Simulation summary

We ran r2SCAN+rVV10 on GeSi4C [P3m1] and found that its calculated band gap is 0.00 eV.
We ran DFT-LDA on V4N [Pm-3m] (+1% (110) biaxial strain) and found that its density of states within about 0.2 eV of the Fermi level is 1.161 states/eV per atom, its energy relative to the unstrained cell is -0.497 meV/atom and its mean in-plane stress, positive in tension is -0.475 GPa.
When Sr2TaNO3 [Immm] is calculated with HSE06 hybrid DFT, the volume is 14.7 Å³ per atom.
When Cd4ZnSeTe4 [Cm] is calculated with HSE06 hybrid DFT, the calculated smallest direct gap is 1.601 eV.
We ran HSE06 hybrid DFT on In2Ga2BAs5 [Cm] (uniaxially strained by +2% along [100], zero transverse strain) and found that its calculated band gap is 0.72 eV.
We ran r2SCAN meta-GGA on zircon-type ScVO4 [I41/amd] and found that its onset of strong absorption (10 per μm) is 3.871 eV, its reflectance at 589 nm is 16.91 %, its refractive index at 589 nm is 2.397, its extinction coefficient at 589 nm is 0.000, its refractive index at 193 nm is 2.473 and its extinction coefficient at 193 nm is 1.349.
We ran r2SCAN meta-GGA on SO2 [Aea2] and found that its mean electron mass is 2.99 electron masses.
When Cu2HgSnS4 [I-42m] (-1% biaxial strain in the (001) plane) is calculated with PBEsol+D3(BJ), the energy relative to the unstrained cell is 0.859 meV/atom and the mean in-plane stress, positive in tension is -0.679 GPa.
We ran vdW-DF2 on TiReSe2Te2 [C2/m] and found that its density of states within about 0.4 eV of the Fermi level is 0.471 states/eV per atom.
When Ba2SrCu3As3 [R32] (R32 ordering, 42% unlike pairs) is calculated with HSE06 hybrid DFT (remark: doubtful), the calculated band gap is 0.37 eV.
We ran r2SCAN meta-GGA on Nb3RhCo4Ir4 [P2/m] and found that its volume is 13.5 Å³ per atom.
We ran HSE06 hybrid DFT on Nb2Au4Cd3 [P-3m1] and found that its volume is 18.5 Å³ per atom.
When KSbSeTe [R3m] is calculated with DFT-LDA (remark: doubtful), the hole mass (harmonic mean over directions) is 1.114 m_e.
When Hf2SnGeO8 [Cmmm] (lattice fixed to that of Hf2TiGeO8) is calculated with DD-RSH-CAM, the calculated band gap is 5.27 eV.
When Mn3Sn2 [Pnma] (-2.25% biaxial strain in the (001) plane, other dimensions held) is calculated with HSE12, the net moment is 2.53 μB per atom.
When Li2MgI4 [Imma] is calculated with HSE06 hybrid DFT, the density is 4.264 g/cm³, the mean distance to the nearest neighbour is 2.896 Å, the lattice constant a is 8.591 Å, the lattice constant b is 8.604 Å and the lattice constant c is 11.50 Å.